{"formula": "BP (F-43m) with Ge on 3.12% of the B sites (1.3×10²¹ cm⁻³)", "case": "periodic array of neutral dopants, at the undoped r2SCAN lattice, no spin-orbit coupling", "xc": "LAK on r²SCAN geometries", "remark": "the same calculation in HSE06 missed its lab check", "optical effective mass (undoped host with as many electrons in rigid bands) [m_e]": 0.416, "unscreened plasma energy (undoped host with as many electrons in rigid bands) [eV]": 2.11}